Computed values

Task: estimate the PBEsol result for ordered Li2ZrSi0.5Ge0.5O5 [P-4m2, No. 115].
Answer: calculated bandgap energy 4.6 eV